Q: What does r²SCAN give for GaCa (Cmcm, no. 63)?
A: The avg. on-site spring constant k of Ca is 58 N/m and the avg. on-site spring constant k of Ga is 66 N/m.

Q: What does r²SCAN give for BaHf4P6O24 (R-3, no. 148)?
A: The avg. on-site spring constant k of Ba is 87 N/m, the avg. on-site spring constant k of Hf is 419 N/m, the avg. on-site spring constant k of P is 1029 N/m and the avg. on-site spring constant k of O is 358 N/m.